DFT results

We ran r²SCAN ΔSCF on the mean line of the regular Al atoms 3 to 5.5 Å from the metal in the amorphous Al2O3 in a stack of TiN(001)/a-Al$_2$O$_3$/TiN(001) MIM structure (remark: one small model of the interface; the stack has a lower, rebuilt form; the oxide's binding energies are probably too high) and found that its BE(Al 2p) from the Fermi level after calibration against a single measured line is 76.13 eV.

We ran r²SCAN ΔSCF on an Al atom (bonded to 1 O at 1.90 Å and 7 Ti at 2.73 to 3.10 Å; in the electrode's outer plane) in a stack of m-HfO$_2$(001) between two Ti$_3$AlC(001) contacts (remark: atoms' shifts narrowly missed their lab check; one small model of the interface; the stack's own moments are left out) and found that its BE(Al 2p) from the Fermi level after calibration against a single measured line is 72.80 eV.